At the r2SCAN level, substitutional cadmium on the hafnium site in baddeleyite-type HfO₂ (net spin 1 μB at charge -1 and 0 μB at charge -2) (remark: one charge is never the lowest (negative U); such values missed their lab check) shows an effective phonon frequency ħΩ for charge state -1 in the -1/-2 configuration coordinate diagram of 22 meV, a relaxation energy in charge state -2, from the equilibrium geometry of charge state -1 of 0.86 eV, an electron–phonon coupling strength (Huang–Rhys factor) in charge state -2, from the geometry of charge state -1 of 24, an effective phonon frequency ħΩ for charge state -2 in the -1/-2 configuration coordinate diagram of 29 meV and an emission FWHM at 0 K for electron capture in charge state -1 of 0.49 eV.